Simulation summary

Ni(CH3CH(CH3)NCHCHNC(CH3)CH3)(iPr-dad) adsorbed on Ni/Si-terminated NiSi(111) precovered with 13.0 Si per nm² (1.54 nm² cell, iPr-dad: 1,4-diisopropyl-1,4-diazabutadiene) was studied in rev-vdW-DF2 (remark: the surface itself rearranges; the search may have missed a lower arrangement of the layer), where its shortest interfacial Ni–Si bond, adsorbate Ni to surface Si equals 2.30 Å, its shortest interfacial N–Si bond, adsorbate N to surface Si equals 1.76 Å, its shortest interfacial C–Si bond, adsorbate C to surface Si equals 1.98 Å, its d_max(C-C) within the adsorbate equals 1.53 Å, its longest intra-adsorbate C-N bond length equals 1.50 Å and its d(Ni–C) in the adsorbate equals 2.21 Å.
Within rev-vdW-DF2, Ni(PF3) adsorbed on Si-terminated NiSi2(111) is found to have a shortest interfacial Ni–Si bond, adsorbate Ni to surface Si of 2.31 Å, a shortest adsorbate-surface Ni-Ni bond length of 2.64 Å, a d(Ni–P) in the adsorbate of 2.09 Å and a d(F–P) in the adsorbate of 1.58 Å.
Within rev-vdW-DF2, Ni(CO)2 adsorbed on Ni-terminated δ-Ni2Si(100) (axes b < a < c) is found to have a shortest interfacial Ni–Si bond, adsorbate Ni to surface Si of 2.23 Å, a shortest adsorbate-surface Ni-Ni bond length of 2.42 Å, a shortest interfacial C–Ni bond, adsorbate C to surface Ni of 1.84 Å, a longest intra-adsorbate Ni-C bond length of 1.93 Å and a d(C–O) in the adsorbate of 1.17 Å.